DFT results

Task: estimate the r2SCAN+rVV10 result for a Ga(010) coating on TiO2(110) (rutile type) (remark: this method failed a lab check: a work of adhesion's change between two substrates).
Answer: ideal work of separation 0.71 J/m² and effective work of adhesion min(W_sep, 2γ_metal) 0.71 J/m²